Simulation summary

With DFT (LDA), we obtain for an α-In<sub>2</sub>Se<sub>3</sub>-type Ga<sub>2</sub>S<sub>3</sub> monolayer (at -1% biaxial strain, in a form that is polar, but stacked as AbBaC, on the polar form's lattice) (remark: not checked against measurements) a total energy referenced to the polar state of 10.31 meV per 5-atom cell.
Calculations on 1L α-In<sub>2</sub>Se<sub>3</sub> (at +2% biaxial strain, in a form that is polar, but stacked as AbBaC, on the polar form's lattice) with DFT-PBEsol (remark: not checked against measurements) yield a total energy referenced to the polar state of 6.12 meV per 5-atom cell.
Calculations on an α-In<sub>2</sub>Se<sub>3</sub>-type In<sub>2</sub>S<sub>3</sub> monolayer (at -2% biaxial strain, in a form with sixfold metals and the middle anion centred (AbCaB), on the polar form's lattice) with r²SCAN+rVV10 (remark: not checked against measurements) yield a total energy referenced to the polar state of -63.01 meV per 5-atom cell.
With HSE06 on r²SCAN+rVV10 geometries, we obtain for an α-In<sub>2</sub>Se<sub>3</sub>-type Ga<sub>2</sub>Se<sub>3</sub> monolayer (at +1% biaxial strain, in a form with sixfold metals and the middle anion centred (AbCaB), on the polar form's lattice) (remark: not checked against measurements) a total energy referenced to the polar state of 563.76 meV per 5-atom cell.